crystal & space group & functional & electron band mass [m_e] \\
\hline
CsPdUS3 & Cmcm, No. 63 & r2SCAN+rVV10 & 6.80 \\
C7H10F6O3 & P21 & r2SCAN+rVV10 & 1.50 \\
samarium oxyiodide (SmOI) & P4/nmm, No. 129 & r2SCAN+rVV10 & 1.30 \\
RbLiHgF4 & P21/m, No. 11 & r²SCAN & 0.69 \\
NaInTeS & Cc, No. 9 & r2SCAN+rVV10 & 0.26 \\
Ca3S2Cl2 & C2/m, No. 12 & r2SCAN+rVV10 & 0.64 \\
strontium hypophosphite (Sr(H2PO2)2) & C2/c, No. 15 & r2SCAN+rVV10 & 1.90 \\
MnFeO(BO3) & Pnma, No. 62 & r2SCAN+U & 6.80 \\
Cs4La3USe8 & R-3m, No. 166 & r2SCAN+rVV10 & 0.60 \\
CaCuScSe3 & P21/m, No. 11 & r²SCAN & 0.58 \\
NaFeBr3 & Ama2, No. 40 & r2SCAN+U+rVV10 & 23.00 \\
CsSmSnS3 & P21/m, No. 11 & r2SCAN+rVV10 & 0.53 \\